According to r2SCAN + T-matrix and Boltzmann transport, substitutional I in Ge (N_defect = 1e20 cm^-3, charge state +1, free-carrier scattering omitted) (remark: this method missed its lab check on dopants that give free carriers; rough, as its electronic state depends on the k-points; sensitive to a small gap between the defect's levels) has an average mass-only phonon-defect scattering rate at 0.5 THz of 0.0063 ns⁻¹, an average mass-only phonon-defect scattering rate at 1 THz of 0.13 ns⁻¹, an average mass-only phonon-defect scattering rate at 1.5 THz of 1.2 ns⁻¹, an average mass-only phonon-defect scattering rate at 2 THz of 12 ns⁻¹, an average mass-only phonon-defect scattering rate at 3 THz of 10 ns⁻¹ and an average mass-only phonon-defect scattering rate at 4 THz of 3.6 ns⁻¹.
According to r2SCAN, interstitial C near the Si4O5N2/Si(001) interface (0.7 Å into the Si from interface 2, bonded to 1 H + 3 Si at charge +2, bonded to 3 Si at charge -2) (remark: one site in one model; the defect moves or rebonds away from this site; the same calculation in HSE06 missed its lab check) has a trap energy ET − EV for the +1/0 transition, referenced to the Si valence band of 0.00 eV.
According to r2SCAN, an added nitrogen atom in amorphous Ta50N32O18 (average over simulation cells, zero-point energy not included) (remark: not checked against measurements; a site's energy may be too low, if the glass itself settled; a most stable site has a host atom moved to another place, and a lower one may have been missed; a cell of the glass isn't fully settled; the settled glass's own saddles weren't calculated, which makes the barrier unsure; an unconverged hop may be higher; exchange with the host's own atoms wasn't searched, and may be easier; for H in metallic glasses such barriers are mostly above the measured ones; a learned potential made the glass) has a diffusion barrier of 2.69 eV.
At the r2SCAN molecular dynamics level, the recoil ejection of ZnCl from the surface of wurtzite-phase ZnO (10-10), bare prior to replacing O with 2 Cl (4.5 per square nanometre) (E_kick = 9.182 eV away from the surface along its normal, on ZnCl as a whole incl. bridging ligands, single run, 1 Zn-O, 2 Zn-Cl and 1 Cl-Zn anchoring bonds, Zn 1.23 Å below the topmost atom, 1.34 nm² cell, 0 K, fragment tracked as kicked atoms with attached ligands, dissociated ones removed) (remark: may be off, as the trajectory didn't conserve energy well) shows a kinetic energy of the departing fragment along the surface normal at t = 108.59 fs of 2.31 eV, a kinetic energy of the departing fragment along the surface normal at t = 135.1 fs of 1.04 eV, a kinetic energy of the departing fragment along the surface normal at t = 186.58 fs of 0.36 eV, a kinetic energy of the departing fragment along the surface normal at t = 240.42 fs of 0.46 eV and a kinetic energy of the departing fragment along the surface normal at t = 303.41 fs of 0.13 eV.
According to r2SCAN, a K atom occupying a Ta lattice site in CTa (space group Fm-3m) has a q_Bader(K) of 0.56 e, an atomic magnetic moment of potassium of 0 μB, a relaxation volume ΔV_rel of 7.8 Å3 and a shortest potassium-carbon distance of 2.39 Å.
At the PBEsol level, Ru diffusion along the coincidence interface of Rh(111) with Ti-terminated TiN(111) (matched at 16:13 surface cells, rotated by 13.9°, TiN strained by -0.4% and -0.4%) (remark: the same calculation in r2SCAN missed its lab check; an idealized interface; metastable, as the host can rebuild around the defect) shows an energy of the Ru_Rh–V_Rh pair relative to the most stable Ru state there of 1.49 eV.
At the LAK on r2SCAN geometries level, a Ga atom (bonded to 4 O; to 5 O without the defect; 2.42 Å from the defect) at interstitial H (charge -1; as a hydroxyl; nearest metals Ga at 2.4 Å, In at 2.5 Å, In at 2.7 Å, In at 2.7 Å and In at 2.8 Å) in amorphous indium gallium oxide with an atomic In:Ga ratio of 2:1 (remark: such values missed their lab check; a learned potential made the glass; metals trap two of the electrons, and in HSE06 such forms are almost never as stable as charge +1) shows a ⁷¹Ga NMR quadrupolar coupling parameter C_Q of 21.3 MHz.
At the transition-state theory on ωB97M-V//r2SCAN+rVV10 level, the etch step CF3I(g) → CF3 (on 1 In) + I (on 1 P) (CF3I breaking its C-I bond) on clean (110) surface of InP (in-plane supercell area: 1.47 nm2) (remark: not checked against measurements) shows a log10 of the rate per vacant site in s⁻¹ for barrier crossing from the gas phase, 1 Torr and 25 °C of -9.9, a log10 of the rate per vacant site in s⁻¹ for barrier crossing from the gas phase, 1 Torr and 250 °C of -5.0, a log10 of the rate per vacant site in s⁻¹ for barrier crossing from the gas phase, 1 Torr and 600 °C of -2.2, a log10 of the surface reaction rate constant in s⁻¹ at 25 °C, from the adsorbed state of -7.7, a log10 of the surface reaction rate constant in s⁻¹ at 250 °C, from the adsorbed state of 1.0 and a log10 of the surface reaction rate constant in s⁻¹ at 600 °C, from the adsorbed state of 5.7.
According to r2SCAN, Y:Hf0.5Zr0.5O2 in the antipolar Pbca phase, 12.5 cation% Y, with compensating V_O on 3.12% of O sites (lattice-matched to the polar phase's (001) plane under -2% biaxial strain, own minimum-energy orientation, cation disorder from a single Hf14Zr14Y4O62 SQS) (remark: not checked against measurements) has a shortest lattice parameter of the pseudocubic cell of 4.988 Å, an intermediate axis length of the pseudocubic unit cell of 5.167 Å and a maximum pseudocubic lattice parameter of 5.297 Å.
At the PBEsol on HSE06 geometries level, an Os atom occupying a Mg lattice site in MgO (charge -1, spin 1/2, about D4h symmetry, nucleus: Mg with 6 O at 2.07 to 2.16 Å, 2.94 Å from the atom with the most spin, mean of 8 alike) (remark: the isotropic part lacks core polarization) shows a ²⁵Mg isotropic hyperfine coupling constant of -3.36 MHz and an anisotropic ²⁵Mg hyperfine coupling constant b (A∥ = a + 2b) of -0.15 MHz.
According to PBEsol on r2SCAN geometries, Cr diffusion by exchange with a vacancy in B2Ti (space group P6/mmm) (substituting for Ti, as a complex with a vacant Ti site) (remark: not checked against measurements; activation energies built on it missed their lab check) has a migration energy in the (001) plane of 5.95 eV, an upper limit on the migration energy for diffusion in all three dimensions of 8.95 eV and a highest saddle-point energy for solute jumps, relative to the most stable solute–vacancy pair of 5.54 eV.
According to DD-r2SCAN, the vacancy-Ga pair (V_O–Ga_Hf) in HfO4Zr (space group Pc) (O position, neighbour shell 2 Hf + 1 Zr averaging 2.11 Å, spin moment 0 μB at q = -1, 1 μB at q = -2) has a generalised configuration coordinate offset ΔQ between the -1 and -2 charge states of 4.77 amu^½ Å and a largest single-atom relaxation between charge states -1 and -2 of 0.48 Å.
According to r2SCAN+rVV10, a bilayer van der Waals heterostructure of CdCl2 on ZrSe2 in the antiparallel AbC BaC configuration (site order bottom to top, uppercase = anion, coherently strained layers) (remark: not checked against measurements) has an energy referenced to the AbC AcB stacking order of 9.03 meV per unit cell, a vdW gap d_vdW (atomic plane to atomic plane) of 3.143 Å, a potential step (top vacuum minus bottom vacuum) of 39.9 mV, a rigid-layer shear mode frequency of 13.3 cm-1, an interlayer breathing frequency ωLB in the rigid-layer model of 30.5 cm-1 and a transferred electron density Δn (bottom layer → top layer) of -0.92 ×10¹² cm⁻².
At the detailed balance with unit sticking on rev-vdW-DF2 level, Ni(iPr-dad)2 adsorbed on Ni/Si-terminated NiSi(010) (axes b < a < c) (iPr-dad: 1,4-diisopropyl-1,4-diazabutadiene) (remark: this method missed its lab check on binding energies) shows a log10 k_des(200 °C) in s⁻¹ of -14.0, a log10 k_des(300 °C) in s⁻¹ of -7.9 and a log10 k_des(400 °C) in s⁻¹ of -3.7.
At the rev-vdW-DF2 on r2SCAN+rVV10 geometries level, the reaction Y-O + H2 → Y-H + H-O of one molecule with one Y-O bond in a-Y2O3 (at one representative 2.49 Å Y–O bond, attacked Y coordinated by 5 O, leaving O by 4 Y at 102°, 114° and 115° to that bond) (remark: the same calculation in r2SCAN+rVV10 missed its lab check on reaction energies; a learned potential made the glass; other bonds change too; the search is unsure in glasses with a metal; the molecule falls apart with no barrier) shows an E(product) − E(empty glass) − E(free molecule) of 0.92 eV.
At the HSE06 level, interstitial H near the interface of HfO2/SiO2 on Si(001) (4.8 Å on the HfO2 side of interface 2, the first interface of SiO2 with HfO2, bonds to 1 O (q = +1), to 3 Hf (q = -1)) (remark: one site in one model) shows a total spin magnetization in charge state -1 of 0.00 μB, a shortest interatomic distance from the H atom to a bonded neighbour, Hf, charge state -1 of 2.028 Å and an intrinsic atomic orbital charge, H atom, q = -1 of -0.32 e.
At the DD-r2SCAN level, the N-La pair (N_O–La_Zr) in baddeleyite (O2Zr) (ground-state configuration in each charge state) (remark: not checked against measurements) shows a relaxation volume in charge state +3 with the Fermi level at the valence band maximum of 20.8 Å3 and a V_rel (q = +3, EF = CBM) of 21.7 Å3.
According to harmonic transition-state theory on r2SCAN+rVV10//rev-vdW-DF2, the surface step MoF5* + Si* → MoF4* + SiF* on the Si-terminated tetragonal MoSi2(112) surface carrying 16.9 preadsorbed Si per nm² (periodic surface cell of 1.24 square nanometres) (remark: the same calculation in rev-vdW-DF2 missed its lab check on clean surfaces' barriers; the surface itself rearranges; the layer rearranges into a lower form than its reference; an adsorbed state may be short-lived; a ligand has nearly left the adsorbed molecule; the layer has a lower arrangement that the search missed; may be too fast, as any rise to the separated fragments isn't counted) has a log10 of the site-normalized forward rate constant in s⁻¹ at unit coverages, 200 °C of 7.6, a log10 of the site-normalized forward rate constant in s⁻¹ at unit coverages, 300 °C of 8.4 and a log10 of the site-normalized forward rate constant in s⁻¹ at unit coverages, 400 °C of 9.0.
At the PBEsol level, zinc- and titanium-codoped wurtzite AlN, with 16.7% and 16.7% of cation sites occupied, respectively ((0001) epitaxial film, biaxial strain of -2%, alloy modelled by one Al32Zn8Ti8N48 SQS, spatially uniform P reversal passing through hexagonal BN-like layers) (remark: the same calculation in r2SCAN+rVV10 missed its lab check; real films switch at far lower fields) shows an Ec (intrinsic, max. path slope, forward) of 35.4 MV/cm and an ideal coercive field from the steepest point of the switching energy profile, backward of 34.2 MV/cm.
According to r2SCAN+rVV10, the reaction Ta-O-H* + GaMe3 → Ta-O-GaMe2* + CH4 (next cycle's ligand exchange; following O-H* + TaCl5 → O-TaCl4* + HCl and then O-TaCl4* + H2O → O-TaCl3(OH)* + HCl and then O-TaCl3(OH)* + H2O → O-TaCl2(OH)2* + HCl and then O-TaCl2(OH)2* + H2O → O-TaCl(OH)3* + HCl and then O-TaCl(OH)3* + H2O → O-Ta(OH)4* + HCl; the grafted Ta is bonded to one O and one OH of the surface) on α-cristobalite SiO2(101) with a single-silanol density of 4.9 nm⁻² (computational cell spanning 1.63 nm^2) has a theoretical thin-slab band gap including surface states before the reaction of 5.74 eV.
According to rev-vdW-DF2, Al_3 cluster on β-Si3N4(10-10) with 4.5 NH2 and 4.5 NH groups per nm² (lowest-energy isomer identified, without surface reaction) (remark: the same calculation in r2SCAN+rVV10 missed its lab check; the flat form isn't level) has an excess energy per atom relative to the bulk metal of 1.30 eV and an Eb/n relative to isolated gas-phase atoms (positive = bound) of 2.05 eV.
According to r2SCAN+rVV10, the band of the C-H stretch of CH3 bonded to N (the lower in wavenumber of 2 such; 2 modes per cell) at the reacting site before the step SiMe3* → SiMe2* + Me* (earlier: SiMe3(NMe2) dissociates at its bond to NMe2) on clean Ir(111) surface (slab model with a cell area of 1.0 nm²) (remark: such values missed their lab check in r2SCAN+rVV10) has an intensity-weighted centroid of the harmonic frequencies of 2838 cm-1, an anharmonic frequency (Morse estimate) of 2673 cm-1 and a ν̃_harm with H replaced by ²H of 2059 cm-1.
According to PBEsol ΔSCF on r2SCAN+rVV10 geometries, a Cl atom (in ClF; bonded to F, and to Pt of the surface) of reacted ClF3 (split into ClF (on Pt) and 2 × F (on Pt)) on clean Pt(111) surface (adsorbed at an areal density of 0.94/nm²) (remark: not checked against measurements; other products may be lower) has a Cl 2p3/2 BE shift from Cl with 3 bonded F neighbors in ClF3 vapor (WF of the adsorbate-free surface added) of -7.26 eV.
At the binary-encounter-Bethe (BEB) theory on G0W0 levels//ωB97X-D3(BJ) level, gaseous tBuSH (name: tert-butanethiol) (remark: this method missed its lab check) shows a maximum of the total ionization cross section σ_ion(E) for electron collisions of 16.0 Å².